Q: What does r2SCAN+rVV10 give for AlMe3 adsorbed on Cu(100), with half a layer of Cl in fourfold hollows (c(2×2)) (coverage 0.99 per nm², intact)?
A: The deformation energy of the surface is 0.01 eV, the adsorbate contribution to the deformation energy is 0.03 eV, the interaction energy of adsorbate and substrate frozen in their adsorbed geometries is -0.55 eV and the change in nonlocal dispersion energy on adsorption is -0.32 eV.

Task: estimate the rev-vdW-DF2 result for the band of the bend of OH bonded to two Hf (the higher in wavenumber of 2 such; one mode per cell) at the reacting site after the step O-H* + O-HfCl3* → (O)2HfCl2* + HCl (earlier: HfCl4 binds at O-H and loses Cl as HCl) on (-111) facet of monoclinic HfO2 hydroxylated to 2.3 terminal and 2.3 bridging OH sites per nm² (1.3 nm² cell) (remark: such values missed their lab check in r2SCAN+rVV10; the product may have lower forms).
Answer: harmonic frequency ω 1064 cm-1

Q: What does DFT-HSE06 give for a V_Si center in beta-silicon nitride (space group #176) (charge -1, spin 1/2, about C1 symmetry)?
A: The integrated spin density summed over all N sites is 0.98 electrons and the integrated spin density summed over all Si sites is 0.02 electrons.

Task: estimate the HSE06//r2SCAN+rVV10 result for HF-modified hydroxylated α-cristobalite SiO2(101), starting from 4.9 single silanols per nm² and adsorbing 4.9 HF per nm² (1.63 nm² cell).
Answer: modification-induced vacuum level shift, measured against the potential deep inside the slab 1.03 eV

Q: What does TASK on r2SCAN+rVV10 geometries give for a short-circuited Mo(110)/Hf0.5Zr0.5O2(001)/Mo(110) capacitor with a polar Pca2_1 film (8 cation planes thick, ordered alloy, bcc Mo strained to fit the film, abrupt single-domain model, polarization counted from cubic fluorite, with 1/6 O added for each outermost cation at its top interface, polarized away from the top interface) (remark: not checked against measurements)?
A: The electric field in the film perpendicular to the interfaces (positive in the polarisation direction) is 0.5 MV/cm.

Q: What does PBEsol on HSE06 geometries give for the model's 60 O atoms bonded to four In in the bixbyite In2O3 in a stack of Al2O3 (amorphous) on In2O3(001) (bixbyite) (remark: atoms' shifts narrowly missed their lab check; one small model of the interface)?
A: The mean initial-state O 1s binding-energy shift (relative to the mean line inside the bixbyite In2O3) is 0.01 eV, the lowest initial-state O 1s binding-energy shift (relative to the mean line inside the bixbyite In2O3) is -0.31 eV and the highest initial-state O 1s binding-energy shift (relative to the mean line inside the bixbyite In2O3) is 0.40 eV.

Q: What does rev-vdW-DF2 give for the decomposition of adsorbed Ti(CH3C(CH2)CH3)(CH3)Cl2 into adsorbed Ti(CH3)Cl2 and adsorbed CH3C(CH2)CH3 on the Al-terminated (110) surface of Al3Ti (remark: this method puts whole depositions too far uphill)?
A: The ΔE of reaction with adsorbates at infinite separation is 0.16 eV.

Q: What does r2SCAN+rVV10 on r2SCAN geometries give for a single interstitial Mg atom in a-TiO2 (charge +2, Fermi level at mid-gap, mean over cells' lowest sites) (remark: not checked against measurements; a learned potential made the glass)?
A: The insertion energy relative to bulk Mg is -5.75 eV and the incorporation energy relative to an isolated Mg atom is -7.56 eV.

Q: What does ωB97M-V/C-PCM//B3LYP-D4 give for the aqueous cleavage of the Ga-As bond of Ga(OH)2(H2O)-AsH2 (a cluster model of GaAs) by acid hydrolysis with H3O⁺ (4 further explicit waters, etchant at 1 mol/L, hydrolysis) (remark: this method missed its lab check; no saddle was found, so a constrained structure stands in for it; in ωB97M-V/SMD it lies below a neighboring minimum, so is no barrier from that side; includes the metal's uptake of water; the metal may hold too few waters)?
A: The relative free energy of TS2 at 25 °C (Ga-As cleavage, separated reactants taken as zero) is 8.2 kJ mol⁻¹.

Q: What does CCSD(T)//PBE0-D3(BJ) give for the gas-phase reaction GeF4 + H2S → GeF3(SH) + HF (remark: not checked against measurements)?
A: The enthalpy of reaction at 298 K is 1.2 kJ mol⁻¹.

Q: What does DFT-HSE06 give for CSb3Zr5 (space group #193) (r2SCAN structure)?
A: The ballistic conductance per unit area across the (0001) plane is 0.337 ×10¹⁵ S/m², the ballistic conductance per unit area across the (10-10) plane is 0.225 ×10¹⁵ S/m², the ballistic conductance per unit area across the (11-20) plane is 0.228 ×10¹⁵ S/m² and the ballistic conductance per unit area across the (10-11) plane is 0.306 ×10¹⁵ S/m².

Q: What does rev-vdW-DF2 give for F adatom on Si/Ti-terminated Ti5Si3(0001) (remark: the program warned about an electronic state)?
A: The change in zero-point vibrational energy (ZPVE) upon adsorption is 0.05 eV, the q_Bader(ads) is -0.79 e, the Δφ on adsorption at 1.44 nm² per adsorbate is -0.07 eV and the highest adsorbate normal-mode frequency (harmonic approximation) is 305 cm-1.